Within PBEsol, Fe3PtNi2 (space group Cmmm, #65) is found to have a net spin moment of 1.60 μB per atom. Sr2CrTaO6 (space group I4/m) was studied in mBJ (remark: not the ground state), where its net spin moment equals 0.30 μB per atom. Within PBEsol, AgMn2InTe4 (space group I-42m) (+1.5% biaxial strain in the (001) plane, other dimensions held) is found to have a net spin moment of 0.00 μB per atom. Within LDA, InGeCrF6 (space group P3, #143) (uniaxially strained by -0.75% along [11-20]) is found to have a net spin moment of 0.33 μB per atom. hexagonal gadolinia was studied in PBEsol, where its net spin moment equals 2.80 μB per atom. Within HSE06+D3(BJ), VWO5 (space group P4/n, #85) is found to have a net spin moment of 0.14 μB per atom. Within vdW-DF-C09, L12 Pt3Ni (space group Pm-3m) (+4.5% shear strain between [110] and [001]) (remark: doubtful) is found to have a net spin moment of 0.30 μB per atom. perovskite YRuO3 (+0.8% isotropic strain within the (010) plane) was studied in PBEsol, where its net spin moment equals 0.18 μB per atom. MnAu2Ga (space group Fm-3m, #225) (uniaxially strained by +2.4% along [110]) was studied in LDA, where its net spin moment equals 0.97 μB per atom. Within MS-B86bl, MgTaCo2 (space group P4/mmm) (+0.8% biaxial strain in the (001) plane) is found to have a net spin moment of 0.34 μB per atom. EuMn2P2 (space group P-3m1) (on the lattice of EuMn2As2) was studied in HSE06, where its net spin moment equals 3.40 μB per atom. Within BLYP, Co4PtNi (space group P6/mmm, #191) is found to have a net spin moment of 1.32 μB per atom.